Simulation summary

RPBE run on a regular Si-O bond near the interface of SiO2 on the polar faces of GaN, 1.3 Å into the amorphous SiO2 from interface 1, the Ga face, (0001), of GaN against SiO2, total charge 0, reaction: Si-O + NH3 → Si-NH2 + H-O (remark: one path at one site in one model; not checked against measurements) finished: IS energy referenced to the separated reactants, neutral site and gas-phase NH3 = -0.73 eV, saddle-point energy relative to the neutral site and NH3 at infinite separation = 2.43 eV, final-state energy, EFS, with the bare neutral site and NH3 in the gas phase as the energy zero = -0.41 eV
DFT-r2SCAN run on O vacancy with added OH near the interface of nitrided SiO2 on the polar faces of 4H-SiC, 0.9 Å into the amorphous SiO2 from interface 1, the Si face, (0001), of 4H-SiC against nitrided SiO2 (remark: one site in one model; a metastable level in HSE06; a lower structure may be missing; the same calculation in HSE06 missed its lab check) finished: thermodynamic transition level ε(0/-1) relative to the 4H-SiC valence band maximum = 2.48 eV
HSE06 on r2SCAN+rVV10 geometries run on perovskite-structured LaLuO3, (111) film at +2% biaxial strain, space group P21/c (remark: not checked against measurements; 4f levels left out) finished: calculated E_gap = 6.55 eV
DFT-r2SCAN run on substitutional Mg on Ru sites at the RuAl(110)/O-terminated α-quartz SiO2(0001) coincidence interface, one solute atom per 1.26 nm², matched at 10:6 surface cells, rotated by 0°, SiO2 strained by 1.1% and -1% (remark: this method missed its lab check; an idealized interface, with no sites tried inside the SiO2; the partner has distorted; may not be fully relaxed; the host has moments that may be an artifact; the interface was relaxed in a higher electronic state; the conductor would break within itself first; the fracture surfaces are metastable; the bare oxygen-rich face may have a lower form) finished: Rice-Wang change in work of separation per solute atom, solute on the RuAl fracture surface (negative if embrittling) = 1.63 eV, change in ideal work of separation per unit area on solute segregation, solute remaining on the RuAl surface = 0.21 J/m^2